DFT results

With r2SCAN, we obtain for a rhenium atom occupying a zinc lattice site in Zn4SeS3 in No. 215 (chemically ordered alloy) (remark: this charge state isn't settled) a distance from the Re atom to its nearest neighbour, S (charge 0) of 2.44 Å and a displacement of the Re atom from the lattice site (charge 0) of 0.25 Å.